Formula, Space group, Case, Functional, Remark, Result
actinium oxychloride (AcOCl), P4/nmm, -, DD-RSH-CAM, -, calculated largest spacing between adjacent energy levels near the Fermi level 7.012 eV; calculated HOMO-LUMO energy gap ΔE_HL 7.012 eV
Cs2InCrI6, Fm-3m, "(110) surface, 16.6 Å film", HSE06 hybrid DFT, not the ground state, total magnetic moment per atom 0.30 μB per atom
CoPtNi3Cu2Al7, Amm2, -, r2SCAN meta-GGA, doubtful: it includes the strain energy of another functional's geometry, formation energy referenced to the Amm2 phases of Co2Ni3Cu2Al7 and Pt2Ni3Cu2Al7 -1.055 meV atom⁻¹
Zr5AgIn3, P63/mcm, "neutral In on the Ag site, 36-atom cell, chemical potentials of the pure elements", r2SCAN meta-GGA, -, defect formation enthalpy ΔH_f -0.79 eV
Mg2ZnO3, -, "(001) film, about 13 Å thick ({100} on the underlying cubic axes), with Hg for the outermost Zn", HSE06 hybrid DFT, -, calculated minimum direct band gap 0.947 eV
CrMnSb2O8, Cmmm, "neutral He interstitial, 24-atom cell", HSE06 hybrid DFT, not the ground state, calculated largest spacing between adjacent energy levels near the Fermi level 2.026 eV; calculated HOMO-LUMO energy gap ΔE_HL 2.026 eV; cell spin magnetic moment 14 μ_B; maximum local spin moment 3.775 μ_B
Fe2CoPt, I-4m2, "(100)-oriented surface, 3.6 Å thick", DFT (PBEsol), -, ⟨d_NN⟩ 2.368 Å; slab thickness between the outermost nuclei 1.970 Å; shortest nearest-neighbor distance 2.325 Å
V2MoO6, P42/mnm, "(001)-oriented surface, 4.1 Å thick", r2SCAN meta-GGA, -, work function φ 4.23 eV
Zr3S, I-4, "(100)-oriented surface, 10.7 Å thick", r²SCAN+SOC, -, work function φ 3.30 eV
Hf6PtBi, Pm-3, "neutral Pt vacancy, 32-atom supercell", HSE06 hybrid DFT, -, DOS near E_F (about ±0.4 eV) 0.655 states/eV per atom
HfFe6Zn6, C2/m, -, HISS, -, DOS near E_F (about ±0.4 eV) 0.316 states/eV per atom; spin polarization around the Fermi energy -0.56 %; maximum local spin moment 3.100 μ_B
Ca3Pt3Ni2PdGe6, F222, -, HSE06 hybrid DFT, doubtful: it includes the strain energy of another functional's geometry, formation energy referenced to the I-4m2 phases of CaPtPdGe2 and CaPtNiGe2 -9.603 meV atom⁻¹
monoclinic yttrium orthoniobate, -, "Hf substituting for Y, 1 in every 8 substituted", WC, doubtful: it includes the strain energy of another functional's geometry, substitution energy 1.74 eV
WMo3S2Te6, Pm, "neutral Te vacancy (site 1 of 6), 24-atom cell, chemical potentials of the pure elements", HSE06+D3(BJ), doubtful: it includes the strain energy of another functional's geometry, defect formation enthalpy ΔH_f 3.69 eV
ScPd2Zn3, P6/mmm, "In substituting for Zn, 1 in every 18 substituted", DFT (PBEsol), -, DOS near E_F (about ±0.4 eV) 0.545 states/eV per atom
Y6GeP2Se3, P-1, "neutral Se self-interstitial, 36-atom supercell", DFT (PBEsol), doubtful: it relaxed to a cell whose proportions differ from the given one's by over 8%, DOS near E_F (about ±0.4 eV) 0.299 states/eV per atom
W4Rh5Zn, P4/mmm, -, DFT (PBEsol), -, "single-crystal elastic constant C33 428.5 GPa; single-crystal elastic constant C44 180.1 GPa; Poisson's ratio from the Hill-averaged bulk and shear moduli 0.279; speed of sound (longitudinal, polycrystalline) 5.626 km s⁻¹; polycrystalline transverse sound velocity 3.113 km s⁻¹; Debye temperature from elastic constants 426.5 K"
PdTeI, P42/mmc, -, r2SCAN meta-GGA, -, unit-cell edge length a 7.991 Å; unit cell dimension c 5.684 Å
Ca2In2Bi3, -, "thin (001)-oriented layer, t_film ≈ 10 Å, surface ∥ parent {0001}_hex, Cd replacing the outermost In", DFT-LDA, -, DOS near E_F (about ±0.2 eV) 0.610 states/eV per atom
Mg3Pd2Ag3, P-62m, "neutral Ag vacancy, 24-atom supercell", HSE06 hybrid DFT, -, DOS near E_F (about ±0.4 eV) 0.272 states/eV per atom
LuSb2O4Cl, P4/mmm, "neutral Cl vacancy, 32-atom cell, chemical potentials of the pure elements", r²SCAN+D3(BJ), -, defect formation enthalpy ΔH_f 3.30 eV
Rb2CrH5, P4/mmm, "Cd substituting for Cr, 1 in every 4 substituted", r2SCAN meta-GGA, not the ground state, cell spin magnetic moment 10 μ_B; maximum local spin moment 2.375 μ_B
MnFe5Co2, Cmm2, "(010) surface, 9.9 Å film", DFT (PBEsol), doubtful, work function φ 4.97 eV
lithium aluminum ditelluride (LiAlTe2), I-42d, "(110)-oriented surface, 15.7 Å thick", HSE06 hybrid DFT, -, electron affinity (EA) 3.33 eV
ZnHfN2, R-3m, "(11-20)-oriented surface, 9.9 Å thick", PET-OMAD-S (machine-learned potential), -, surface energy 1.29 J/m2
L12 VPd3, -, "(111)-oriented surface, 11.1 Å thick", r2SCAN meta-GGA, -, total magnetic moment per atom 0.44 μB per atom
La5PAs4, Immm, "(100)-oriented surface, 6.5 Å thick", HSE03+SOC, -, calculated E_gap 0.00 eV
MgZnTe2, Pnma, "(001)-oriented surface, 11.5 Å thick", r2SCAN meta-GGA, -, calculated minimum direct band gap 2.237 eV
InGa2P3, P-4m2, -, r2SCAN meta-GGA, -, unit-cell edge length a 3.951 Å; unit cell dimension c 16.91 Å
FePTe, P21/c, -, DFT (PBEsol), -, atomic volume 16.1 Å^3/atom
cubic magnesium dioxide, -, "Pb substituting for Mg, 1 in every 16 substituted", DFT-LDA, doubtful: it includes the strain energy of another functional's geometry, substitution energy 5.25 eV
Cu2ZrF8, I422, "(101) surface, 4.7 Å film", r²SCAN+D3(BJ)-ATM, -, electron affinity (EA) 6.08 eV